Calculated properties

Task: estimate the r²SCAN result for monoclinic PdZn intermetallic [C2/m].
Answer: wavenumber of the lowest-lying optical phonon at the Brillouin zone centre (negative if imaginary) 70.98 cm-1

Task: estimate the DFT-LDA result for SnSc4Te7 [P-3m1].
Answer: wavenumber of the lowest-lying optical phonon at the Brillouin zone centre (negative if imaginary) 16.48 cm-1

Task: estimate the DFT-LDA result for YSeF [P4/nmm].
Answer: wavenumber of the lowest-lying optical phonon at the Brillouin zone centre (negative if imaginary) 104.7 cm-1

Q: What does vdW-DF give for rhombohedral ordered Ga$_{0.5}$Al$_{0.5}$Bi [R3m]?
A: The wavenumber of the lowest-lying optical phonon at the Brillouin zone centre (negative if imaginary) is 29.15 cm-1.